First-principles data

Compound  Symmetry  System  Theory  Remark  Principal component of A(¹⁷⁷Hf) with the smallest absolute value [MHz]  Hafnium-177 hyperfine interaction tensor eigenvalue with the middle absolute value [MHz]  Hafnium-177 hyperfine interaction tensor eigenvalue farthest from zero [MHz]
monoclinic HfO2  P21/c  In on Hf's site, charge 0, spin 1/2, about C1 symmetry, nucleus: Hf with 7 O at 2.03 to 2.27 Å, 4.68 Å from the atom with the most spin  HSE06  a lower, rearranged state exists; the isotropic part lacks core polarization  6.48  6.56  9.16